| Crystal | Symmetry | System | Functional | Remark | Result | measured |
|---|---|---|---|---|---|---|
| W$_{3}$Ti | Cmcm | - | r²SCAN | - | DOS near E$_{F}$ (about ±0.2 eV) 0.823 states/eV per atom | - |
| Cu2ZnSiSe2Te2 | Fmm2 | -1% uniaxial strain along [001] | HISS | - | volume per atom 23.8 Å³ per atom | - |
| O3-MoLiO$_{2}$ | - | at 4 GPa | r²SCAN | - | volume change -2.134 % | - |
| Ca4Ni | Pm-3m | - | LDA | - | E$_{form}$ -0.04 eV atom⁻¹ | - |
| PdPt$_{5}$ | Cmmm | - | PET-MAD-S 1.6 (machine-learned potential) | - | volume per atom 15.3 Å³ per atom | - |
| pirquitasite (SnZnAg$_{2}$S$_{4}$) | I$\bar{4}$ | at 4 GPa | GGA-PBEsol | without LO-TO splitting | highest phonon wavenumber at q = 0 (without LO–TO splitting) 357 1/cm | - |
| NiCo$_{2}$Ge$_{2}$ | R3m | at 4 GPa | r²SCAN | - | lowest optical phonon frequency at Γ (imaginary shown as negative) 136.8 1/cm | - |
| ordered MgS$_{0.25}$Te$_{0.75}$ | R3m | - | PET-OMAD-S (machine-learned potential) | without LO-TO splitting | highest phonon wavenumber at q = 0 (without LO–TO splitting) 353 1/cm | - |
| ordered Mg$_{0.75}$Zn$_{0.25}$O | Cmmm | -2% biaxial strain in the (001) plane | HSE06 | - | calculated bandgap 5.49 eV | - |
| ordered Cs$_{1.5}$Rb$_{0.5}$PdSe$_{2}$ | C2 | - | r²SCAN | - | average distance from Se to its 2 nearest neighbors 2.513 Å | - |
| InLa$_{2}$S$_{4}$Cl | C2/m | - | r²SCAN | - | hole effective mass (harmonic mean over directions) 0.575 m0; highest Gamma-point phonon wavenumber of the calculated cell 291.2 1/cm | - |
| alpha-BeO | - | +2% uniaxial strain along [1-100] | r²SCAN | - | unit-cell parameter a 2.728 Å; unit-cell parameter c 4.358 Å; D$_{calc}$ 2.994 g/cm^3; average nearest-neighbor distance 1.648 Å; minimum distance from Be to its nearest neighbors 1.648 Å; largest Be–ligand distance in the first coordination shell 1.662 Å | unstrained BeO (P63mc): a = 2.698 Å, density 3000 kg/m³ (300 K) |
| Mn4Fe3Ni | Fmm2 | - | MACE-MPA-0 (machine-learned potential) | - | E$_{form}$ 0.02 eV atom⁻¹ | - |
| SrMgAl4 | P6/mmm | - | PET-MAD-S 1.6 (machine-learned potential) | - | lowest optical phonon frequency at Γ (imaginary shown as negative) 102.1 1/cm | - |
| ordered Zn$_{0.2}$Mg$_{0.8}$Se$_{0.4}$Te$_{0.6}$ | I$\bar{4}$m2 | - | GGA-PBEsol | - | volume per atom 29.3 Å³ per atom | - |
| B3 BeSe | - | - | PET-OMat-S+D3(BJ) (machine-learned potential) | - | volume per atom 16.7 Å³ per atom | - |